Crystal & Symmetry & System & Theory & Remark & Result \\
\hline
ordered InAl0.5Ga1.5NAs2 & No. 1 & - & PET-OMat-S (machine-learned potential) & - & formation energy per atom -0.20 eV per atom \\
scandium indium aluminum nitride Sc3InAl2N6 & No. 47 & Ge on the Al site, 1 out of 8 & hybrid DFT (HSE06) & doubtful: the cell isn't fully relaxed & computed largest energy gap near the Fermi level 1.068 eV; computed energy gap between occupied and unoccupied states 0.000 eV; total magnetization of the cell 0.500 Bohr magnetons; highest spin moment of any atom 0.122 Bohr magnetons \\
Hf5Te4 & I4/m & Sn substituting for Hf (13-fold site), 1 in 15 & optB88-vdW & - & density of states within about 0.4 eV of the Fermi energy 0.543 states/eV per atom \\
ordered Cd0.5Hg0.25Zn0.25Se & No. 115 & neutral Cd vacancy, 32-atom supercell & DFT (r2SCAN) & - & average outward relaxation of the first-neighbor shell around the defect -0.208 angstrom; greatest distance moved by any host atom 0.234 angstrom \\